First-principles data

Crystal & Space group & Case & Theory & Result \\
\hline
rhombohedral CdZn$_2$In$_2$O$_6$ & R3m & +3% equibiaxial strain in (11-20) & SevenNet-0 (machine-learned potential) & wavenumber of the lowest-lying optical phonon at the Brillouin zone centre (negative if imaginary) 41.89 cm-1 \\
Ti5MoCo4 & P4/mmm & +1.5% biaxial strain in the (110) plane, other dimensions held & PBEsol & wavenumber of the lowest-lying optical phonon at the Brillouin zone centre (negative if imaginary) 57.69 cm-1 \\
trigonal Hg$_2$MgSSe$_2$ & P3m1 & - & PET-MAD-S 1.6 (machine-learned potential) & wavenumber of the lowest-lying optical phonon at the Brillouin zone centre (negative if imaginary) 18.55 cm-1 \\
ScPd2Ga & P4/mmm & - & PET-OMAD-S (machine-learned potential) & wavenumber of the lowest-lying optical phonon at the Brillouin zone centre (negative if imaginary) 90.81 cm-1 \\
orthorhombic Mo$_5$Ru$_3$ & Cmmm & - & HSE06 & wavenumber of the lowest-lying optical phonon at the Brillouin zone centre (negative if imaginary) -42.33 cm-1 \\
rhombohedral ordered In$_{0.6}$Ga$_{0.4}$As$_{0.8}$Sb$_{0.2}$ & R3m & under biaxial strain of +2% in the (0001) plane, other dimensions fixed & r2SCAN & wavenumber of the lowest-lying optical phonon at the Brillouin zone centre (negative if imaginary) 31.11 cm-1 \\
orthorhombic ordered Mg$_{0.5}$Cd$_{0.25}$Zn$_{0.25}$Te & Amm2 & - & PBEsol & wavenumber of the lowest-lying optical phonon at the Brillouin zone centre (negative if imaginary) 28.71 cm-1; average electronic part of the relative permittivity 7.101; long-wavelength index of refraction (isotropic average) 2.665 \\
SnPb3STeSe2 & Pmm2 & - & PBEsol & wavenumber of the lowest-lying optical phonon at the Brillouin zone centre (negative if imaginary) 26.10 cm-1 \\